Simulation summary

According to r²SCAN, rhombohedral CaLa2ZrO6 in R-3 has a conduction-band density-of-states effective mass of 17 m_0, a conduction-band effective DOS at 300 K of 1.8e+21 per cm³, a gap to the next-higher conduction band of 0.20 eV, an effective mass of holes of 2.1 m_0, a hole DOS effective mass of 5.1 m_0 and an effective density of states in the valence band at 300 K of 2.9e+20 per cm³.